Calculated properties

| Crystal | Symmetry | Theory | Result |
|---|---|---|---|
| MnSn2 | I4/mcm | DFT-r2SCAN | density of states at the Fermi energy including spin-orbit interaction 0.44 per eV per atom |
| AuSn2Sb | R3m | r2SCAN+rVV10 | density of states at the Fermi energy including spin-orbit interaction 0.26 per eV per atom |
| Sc2AgSn | P4/mmm | DFT-r2SCAN | density of states at the Fermi energy including spin-orbit interaction 0.67 per eV per atom |
| CaAu6Si2 | P4/mmm | DFT-r2SCAN | density of states at the Fermi energy including spin-orbit interaction 0.30 per eV per atom |
| CoInTaS3 | P2_1/m | DFT-r2SCAN | density of states at the Fermi energy including spin-orbit interaction 0.20 per eV per atom |
| ordered Ta2.5Nb2.5Rh | C2/m | DFT-r2SCAN | density of states at the Fermi energy including spin-orbit interaction 0.61 per eV per atom; E_coh with spin-orbit coupling 6.85 eV per atom |
| La6PtSe3S2 | C2/m | r2SCAN+rVV10 | density of states at the Fermi energy including spin-orbit interaction 0.45 per eV per atom |
| GdRe4Si2 | Pnnm | DFT-r2SCAN | density of states at the Fermi energy including spin-orbit interaction 0.38 per eV per atom |